Computed values

Y2Se2Te [Immm] | HSE12 | calculated Eg: 2.49 eV
Y3IrO7 [Cmcm] | HSE (remark: doubtful) | calculated Eg: 0.79 eV
ScSeS [P-1], (1 0 0) face, d_slab = 3.7 Å | HSE | calculated Eg: 1.47 eV
Ag4CdHgBr8 [Amm2] | GFN1-xTB (tight binding) | calculated Eg: 3.12 eV
BaLaPSe [R3m] | HSE | calculated Eg: 1.45 eV
cobalt phosphoselenide [P21/c], (1 0 0) face, d_slab = 16.6 Å | HISS | calculated Eg: 1.24 eV
Ag2IrBr6 [R-3] | HSE06+D3(BJ) | calculated Eg: 0.00 eV
ordered Ta0.5Nb0.5Mo [P4/mmm] | GGA-PBEsol | calculated Eg: 0.00 eV
LiC2HO2 [P-1], (0 1 0) face, d_slab = 9.4 Å | HSE06@PBE | calculated Eg: 4.50 eV
Cu2PSe4 [I-42m], (1 0 1) face, d_slab = 4.8 Å | HISS | calculated Eg: 0.00 eV
MgSiPAs [Cc], (0 1 0) face, d_slab = 12.4 Å | HSE | calculated Eg: 1.65 eV
Pt4ZnIn2Ga [Fmm2] | optPBE-vdW | calculated Eg: 0.00 eV
SrHI [P4/nmm] | rVV10 | calculated Eg: 3.05 eV
LuAu4 [I4/m], (1 1 0) face, d_slab = 14.1 Å | DFT-LDA | calculated Eg: 0.00 eV
ThZrTiO6 [Cm] | HISS | calculated Eg: 5.81 eV
YCuAs2 [I4/mmm], (1 0 0) face, d_slab = 7.7 Å | HSE | calculated Eg: 0.00 eV
HfSTe [P2/m], two-dimensional (2D) nanosheet, 1 ML | HSE06+D3(BJ) | calculated Eg: 0.00 eV
Mg2AgGaSe4 [I-42m] | r²SCAN | calculated Eg: 2.00 eV
Ti4Co3 [P63/m], (0001) face, d_slab = 8.4 Å | r²SCAN | calculated Eg: 0.00 eV
GeSi5C2 [P3m1], (11-20) surface, 5.0 Å film | mBEEF | calculated Eg: 0.00 eV
YFeF6 [Fm-3m], (0 0 1) face, d_slab = 4.1 Å | HSE | calculated Eg: 4.22 eV
La6AlSb2 [P-62m], (10-10) face, d_slab = 7.3 Å | HSE12 | calculated Eg: 0.00 eV
WPt4 [I4/m], (1 1 0) face, d_slab = 8.8 Å | HSE | calculated Eg: 0.00 eV
rutile titanium dioxide | TM | calculated Eg: 1.94 eV [experimental value: band gap = 3.0 eV (rutile, direct)]